Simulation summary

formula & symmetry & system & method & remark & result \\
\hline
Pt$_9$NbZr$_2$ & #123 & - & HSE06 & doubtful: the average over energy may be far from the value at the Fermi level itself, and can even change the other way & D(E) averaged from about 0.4 eV below to about 0.4 eV above E$_F$ 0.489 states/eV per atom \\
Al$_4$Au$_8$Ca & #12 & - & r2SCAN & - & D(E) averaged from about 0.4 eV below to about 0.4 eV above E$_F$ 0.299 states/eV per atom \\
Al$_2$Ag$_2$Co & #107 & In substituting for Al (12-fold site), substitution level 1/10 & PBEsol & - & D(E) averaged from about 0.4 eV below to about 0.4 eV above E$_F$ 0.502 states/eV per atom; spin polarization near E$_F$ -7.87 %; M$_{tot}$ per cell 2.026 μB; maximum local spin moment 0.463 μB \\
Cu$_6$YO$_8$Cl & #225 & Ni substituting for Cu, substitution level 1/12 & PBEsol & - & D(E) averaged from about 0.4 eV below to about 0.4 eV above E$_F$ 0.511 states/eV per atom \\
Nb$_3$Ta$_5$Si$_6$ & #38 & - & mBEEF & - & D(E) averaged from about 0.4 eV below to about 0.4 eV above E$_F$ 0.514 states/eV per atom \\
AlIn$_4$As$_3$Sb$_2$ & #160 & Te substituting for Sb (next to 4 In), substitution level 1/8 & r2SCAN+D3(BJ) & doubtful & D(E) averaged from about 0.4 eV below to about 0.4 eV above E$_F$ 0.128 states/eV per atom \\
In$_3$YTe$_4$ & #166 & neutral Te vacancy (next to 3 In and 3 Y), 32 atoms per supercell & LDA & - & D(E) averaged from about 0.4 eV below to about 0.4 eV above E$_F$ 0.339 states/eV per atom \\
SnRhZr & #190 & Bi substituting for Sn, substitution level 1/12 & LDA & - & D(E) averaged from about 0.4 eV below to about 0.4 eV above E$_F$ 0.430 states/eV per atom \\
Ir$_3$Ca$_2$O$_8$ & #166 & neutral Ir vacancy, 26 atoms per supercell & r2SCAN & - & D(E) averaged from about 0.4 eV below to about 0.4 eV above E$_F$ 0.625 states/eV per atom \\
Ti$_5$Ge$_3$ & #193 & Fe substituting for Ti (8-fold site), substitution level 1/20 & PBEsol & - & D(E) averaged from about 0.4 eV below to about 0.4 eV above E$_F$ 0.778 states/eV per atom; spin polarization near E$_F$ 1.61 %; maximum local spin moment 1.610 μB \\
Al$_{15}$Mg$_8$Ge & #5 & - & TPSS & - & D(E) averaged from about 0.4 eV below to about 0.4 eV above E$_F$ 0.431 states/eV per atom \\
GaMnGe & #129 & Re substituting for Mn, substitution level 1/8 & HSE12s & - & D(E) averaged from about 0.4 eV below to about 0.4 eV above E$_F$ 0.298 states/eV per atom; spin polarization near E$_F$ -11.33 %; M$_{tot}$ per cell 26.57 μB; maximum local spin moment 4.054 μB \\
SnPt$_3$Sc$_2$ & #164 & - & HSE06 & - & D(E) averaged from about 0.4 eV below to about 0.4 eV above E$_F$ 0.378 states/eV per atom \\
NiAs-type AlAs & P63/mmc & S substituting for As, 8.33% S & PBEsol & - & D(E) averaged from about 0.4 eV below to about 0.4 eV above E$_F$ 0.161 states/eV per atom \\
NiPt$_2$Fe$_2$Mn & #10 & Ag substituting for Pt, substitution level 1/16 & PBEsol & - & D(E) averaged from about 0.4 eV below to about 0.4 eV above E$_F$ 0.985 states/eV per atom; M$_{tot}$ per cell 0.000 μB; maximum local spin moment 3.438 μB \\
Au4In7Bi & P-43m & Cd substituting for In (site 1 of 3), 1 in 14 & PBEsol+SOC & - & D(E) averaged from about 0.4 eV below to about 0.4 eV above E$_F$ 0.342 states/eV per atom \\
MnHf$_5$Sb$_2$ & #15 & neutral Hf vacancy (15-fold site), 32 atoms per supercell & r2SCAN & - & D(E) averaged from about 0.4 eV below to about 0.4 eV above E$_F$ 0.759 states/eV per atom; spin polarization near E$_F$ 13.65 %; maximum local spin moment 2.835 μB \\
beta-MoB$_2$ & #166 & - & PBEsol & - & D(E) averaged from about 0.4 eV below to about 0.4 eV above E$_F$ 0.290 states/eV per atom \\
NiAs-type ScTe & #194 & Nb substituting for Sc, substitution level 1/24 & PBEsol & - & D(E) averaged from about 0.4 eV below to about 0.4 eV above E$_F$ 0.777 states/eV per atom \\
AlGaFe$_2$ & #225 & neutral Al vacancy, 32 atoms per supercell & HLE17 & - & D(E) averaged from about 0.4 eV below to about 0.4 eV above E$_F$ 0.755 states/eV per atom; spin polarization near E$_F$ -59.17 %; maximum local spin moment 2.542 μB \\
IrWNb$_6$ & #38 & - & AM05 & - & D(E) averaged from about 0.4 eV below to about 0.4 eV above E$_F$ 0.695 states/eV per atom \\
WC-type NbN & - & Mo substituting for Nb, substitution level 1/18 & r2SCAN & - & D(E) averaged from about 0.4 eV below to about 0.4 eV above E$_F$ 0.085 states/eV per atom \\
Ga$_2$Ba$_6$O & #14 & Cs substituting for Ba (site 1 of 3), substitution level 1/24 & HSEsol & - & D(E) averaged from about 0.4 eV below to about 0.4 eV above E$_F$ 0.769 states/eV per atom \\
PtCa$_3$Sr & #221 & neutral Sr-on-Pt antisite defect, 40 atoms per supercell & vdW-DF-cx & - & D(E) averaged from about 0.4 eV below to about 0.4 eV above E$_F$ 0.730 states/eV per atom \\